Simulation summary

Formula & Symmetry & Case & Functional & Remark & Result \\
\hline
bare AlN(10-10) & - & ordered monolayer of C6H6O (R-OH → RO* + H*, R = phenyl, H* on a surface anion), 3.24 molecules per nm², 1 per cell & rev-vdW-DF2 & this kind of calculation missed its lab check & d_SAM (top uncoated-surface atom to top adsorbate atom, excl. H) 3.9 Å \\
amorphous Ga-Zn oxide (Ga:Zn = 1:2) & - & O atom (bonded to 2 Ga and 2 Zn at 1.84 to 2.37 Å), defect-free, quenched sample 5 & DFT (r2SCAN) & such values missed their lab check; a learned potential made the glass & NQCC C_Q for ¹⁷O 3.66 MHz; quadrupolar asymmetry parameter η_Q 0.31 \\
monoclinic ZrO2 & P21/c & C on O's site next to Ga on Zr's site, charge -3, on the O site with 4 Zr at 2.15 to 2.27 Å, atom: Zr with 6 O at 2.07 to 2.31 Å and 1 C at 2.18 Å, 2.2 Å from the defect & PBEsol ΔSCF on r2SCAN geometries & such values missed their lab check, which had only other elements & ΔBE(Zr 3d) vs. defect-free bulk -1.51 eV \\
SiO2 on the (001) surface of Si0.75Ge0.25 constrained in plane to the silicon lattice & - & Si atom (bonded to 3 O at 1.61 to 1.65 Å and 1 Si at 2.52 Å; 1.3 Å from the defect's centre; 5.6 Å into the amorphous SiO2 from the other interface) at an O vacancy (charge 0; 5.6 Å into the amorphous SiO2 from the interface) in a stack & HSE06 ΔSCF & atoms' shifts narrowly missed their lab check; one small model of the interface; the alloy is an ordered stand-in; the frozen core made Si's shifts 12% too large in test molecules & Si 2p chemical shift relative to the same atom in the absence of the defect -0.62 eV \\
a-InGaZnO (In:Ga:Zn = 1:4:1) & - & Ga atom (bonded to 4 O; 3.83 Å from the defect) at interstitial H (charge +1; as a hydroxyl; nearest metals Zn at 2.5 Å, Ga at 2.5 Å, Ga at 2.6 Å, Zn at 2.6 Å and Ga at 2.7 Å) & LAK on r2SCAN geometries & such values missed their lab check; a learned potential made the glass & gallium-71 quadrupolar coupling C_Q 19.4 MHz \\
the reaction Al(CH3)2Cl* → Al(CH3)2* + Cl* on Al/Ir-terminated IrAl(110) precovered with 2.9 CH2CHCH2 per nm² & - & 1.02 nm² cell & r2SCAN+rVV10//rev-vdW-DF2 & the same calculation in rev-vdW-DF2 missed its lab check on clean surfaces' barriers; the layer rearranges into a higher form than its reference, and a lower one may exist; the clean surface's value is doubtful & change in apparent activation energy relative to the clean surface, both measured from the gas phase 0.89 eV \\
acid hydrolysis of the Ge–O bond in Ge(OH)3-OSiH3 (a cluster model of SiGe oxide) with aqueous H3O⁺ & - & no further explicit waters, etchant at 1 mol/L, associative path & PBE0-D3(BJ)/SMD//B3LYP-D4 & this method missed its lab check; the vibrations don't confirm a saddle; with so few waters the separated reactants lie too high, so the etchant seems too reactive & relative free energy of TS2 at 25 °C (Ge-O cleavage, separated reactants taken as zero) 42.5 kJ mol⁻¹ \\
Ir(111) with 8.8×10¹⁴ cm⁻² F adsorbed on the terrace & - & etch step *IrF5 + *F → IrF6(g) (the Ir is an adatom, and takes F from the terrace), 1.02 nm² cell & rev-vdW-DF2//r2SCAN+rVV10 & not checked against measurements & energy change to the adsorbed product in its lowest-energy binding mode found 0.57 eV \\
O2 on a bare zinc-blende-phase ZnS(110) slab & - & coverage 0.82 per nm², intact & rev-vdW-DF2//r2SCAN+rVV10 & the same calculation in r2SCAN+rVV10 missed its lab check & ΔE_ads (negative means binding) -0.14 eV \\
amorphous SiO2 with one OH group to six Si (modelled as Si36O75H6) & - & reaction Si-OH + H2S → Si-SH + H2O of one molecule with one Si-OH bond, at one 1.62 Å bond picked as typical, with the attacked Si bonded to 4 O, and the leaving O to 1 H and 1 Si at an angle of 114° to the bond & transition-state theory on r2SCAN+rVV10 & not checked against measurements; the glass is a bond-switching model; may be several orders of magnitude too high; the highest of 2 saddles; no tunnelling or back reaction & log₁₀ of the elementary-step rate constant in s⁻¹ once the molecule has reached the bond, at 25 °C -21.5; common logarithm of the rate per bond in s⁻¹ at sorption equilibrium with 1 bar of gas at 25 °C -22.0 \\
splitting of an acac ligand from adsorbed Mo(acac)3, giving adsorbed Mo(acac)2 and co-adsorbed acac, on the molybdenum (110) surface precovered with 8.0 CO per square nanometre & - & 1.75 nm² cell, acac: acetylacetonate & RPBE//rev-vdW-DF2 & a lower path may have been missed; the reactant is unbound in this method, so this means little & forward barrier E_a,fwd, referenced to the adsorbed reactant 0.65 eV \\
aqueous conversion of [Sc(C2O4)2(H2O)3]⁻ (pentagonal bipyramidal, singlet, ligand bound by 4 carboxyl O) to [Sc(C2O4)2(H2O)4]⁻ (dodecahedral, singlet, ligand bound by 4 carboxyl O) & - & balanced by liquid water; ligand, in any protonation state: oxalate & r2SCAN-D4/SMD//B3LYP-D4 with no outer waters & not checked against measurements & ΔG° at 25 °C 18.4 kJ mol⁻¹ \\
clean Pd(111) & - & Cl atom (in Cl4W; bonded to W, and to Pd of the surface; one of 3 alike) of the adsorbed product of the step WCl5 → WCl4* + Cl*, coverage 0.95 per nm² & r2SCAN ΔSCF on r2SCAN+rVV10 geometries & not checked against measurements; the product may have lower forms & BE(Cl 2p3/2) + Φ(adsorbate-free surface) − BE(Cl 2p3/2, Cl bonded to H in HCl gas) -3.95 eV; Cl 2p3/2 BE shift, initial-state part (adsorbate-free surface WF added, reference: Cl bonded to H in gas-phase HCl) 0.50 eV; electronic relaxation part of the work-function-corrected chlorine 2p3/2 XPS shift vs. Cl attached to H in HCl vapour (Φ of the adsorbate-free surface added) -4.45 eV \\
clean a-Al2O3 slab & - & surface O atom (bonded to 2 Al, and to W of the adsorbate; 0.1 Å above the adsorbate-free surface's top heavy atom) beside intact adsorbed WF6, coverage 0.90 per nm² & PBEsol ΔSCF on r2SCAN+rVV10 geometries & its lab check passed, but had no case like this; one small patch, and a learned potential made the glass; partly dissociated, with a bond stretched by over 18%; at best metastable, as a reacted form is lower & O 1s binding energy (referenced to the vacuum level of the adsorbate-free surface, calibrated to one measured line) 538.00 eV; O 1s core-level shift with respect to the substrate line 1.11 eV \\
uncoated RuAl(110) substrate & - & ordered monolayer of the sulfonic acid C10H5F17O3S (R-SO3H → RSO3* + ½ H2, R = 1H,1H,2H,2H-perfluorodecyl), 2.28 molecules per nm², 2 per cell & BEEF-vdW on rev-vdW-DF2 geometries & this kind of calculation missed its lab check; r2SCAN+rVV10's magnetism here may be an artefact; such changes were mostly too negative & ΔΦ -0.19 eV \\
a-InGaZnO (In:Ga:Zn = 3:2:1) & - & Zn atom (bonded to 4 O; 2.64 Å from the defect) at interstitial H (charge -1; as a hydroxyl; nearest metals In at 2.6 Å, Zn at 2.6 Å, In at 2.7 Å, Ga at 2.8 Å and Ga at 3.0 Å) & HSE06 on r2SCAN geometries & such values missed their lab check; a learned potential made the glass; it may ionize in a larger cell; metals trap two of the electrons, and in HSE06 such forms are almost never as stable as charge +1 & C_Q(⁶⁷Zn) 28.8 MHz \\
an extra Na atom in amorphous Ni50Ta50 & - & relaxed from the largest voids, mean over sites & PBEsol on r2SCAN geometries & not checked against measurements; a learned potential made the glass & incorporation energy with respect to bulk Na 3.34 eV; saddle-point solution energy of the lowest-barrier hop vs. bulk Na 5.07 eV \\
amorphous In-Ga-Zn oxide (In:Ga:Zn = 4:2:3) & - & O atom (neighbours Ga at 1.80 Å (which has 4 O), Zn at 2.02 Å (5 O), In at 2.05 Å (5 O)), defect-free, quenched sample 5, 1 eV broadening, energy scale calibrated to ZnO's measured peak & LAK with a full core hole on r2SCAN geometries & not checked against measurements; a learned potential made the glass & O K-edge absorption cross section at the 1st of 4 peaks 0.65 Mb; σ_peak (O K-edge, 2nd of 4 peaks) 0.66 Mb; σ_peak (O K-edge XAS, peak 3 of 4) 0.83 Mb; O K-edge absorption cross section at the 4th of 4 peaks 0.70 Mb \\
TS for inward diffusion of B at Si-terminated NiSi2(111) & - & 2.0 B atoms/nm², between its most stable site up to 2.58 Å deep and that 2.58 to 5.16 Å deep & rev-vdW-DF2 & the saddle leads to a state with a displaced host atom & vibrational wavenumber of B in the frozen host (lower of two modes normal to the path) 445 cm-1; ν_⊥(B) (higher of two modes perpendicular to the path, fixed host) 686 cm-1 \\
CoCl2 adsorbed on the I-precovered (5.1 nm⁻²), Co/Si-terminated CoSi(100) surface & - & 1.17 nm² cell & rev-vdW-DF2 & this method missed its lab check on clean surfaces; the layer rearranges into a higher form than its reference, and a lower one may exist; the search may have missed a lower arrangement of the layer & binding energy to the surface (negative if bound) -2.03 eV; change in E_ads with respect to the pristine surface (positive = less strongly bound) 1.95 eV \\
tetragonal (P4mm) PbZr0.5Ti0.5O3(001) sandwiched between short-circuited Rh(001) electrodes & - & 17 cation planes thick, ending in (Zr,Ti)O2, ordered alloy, fcc Rh strained to fit the film, abrupt single-domain model, at the interface that the polarization points away from & r2SCAN+rVV10 & not checked against measurements; the electrode is strained by up to 6.0% & d_int (last cation plane of the film to first plane of the electrode) 2.41 Å; buckling of the first electrode layer 0.43 Å; areal charge density σ of the nearer electrode half from Bader analysis 1.74 e/nm²; mean Bader charge on the outermost oxygen atoms of the film -1.16 e; maximum height of the film's O atoms above its outermost cation plane 0.31 Å \\
calcium difluoride & Fm-3m & point defect Pt_i & hybrid DFT (HSE06) & a lower state may be missing; this method missed its lab check on levels & zero-phonon energy for hole capture at a centre of charge 0 4.76 eV; E_rel (h⁺ capture at q = 0) 2.16 eV; luminescence peak if a centre of charge 0 captures a hole radiatively 2.60 eV; photoluminescence linewidth at 300 K for recombination of a valence-band hole with the defect in charge state 0 0.83 eV \\
4H-carborundum & P6_3mc & point defect Ag_Si, 4H polytype, hexagonal (h) Si site, charge -1, 2 unpaired electrons, no free-carrier scattering, 1e20 defects/cm³, averaged over directions & PBEsol (partly with r2SCAN force constants) + T-matrix and Boltzmann transport & the same calculation in r2SCAN missed its lab check on dopants that give free carriers; the defect's scattering is probably a little low; leaves out scattering by the defect's spin or reorientation; may not be converged in the phonon mesh; rough, as its electronic state depends on the k-points; the force constants are rough; sensitive to a small gap between the defect's levels & lattice thermal conductivity reduction at 300 K 74 %; increase in thermal resistivity at 300 K 6.6 m K/kW \\
tetragonal (P42/nmc) ZrO2 with uncompensated O vacancies on 3.12% of the O sites & - & clamped to the polar phase's (111) plane at -2% biaxial strain, in its own lowest orientation, Zr32O62 cell & r2SCAN+rVV10 & - & average length of bonds to O 2.145 Å \\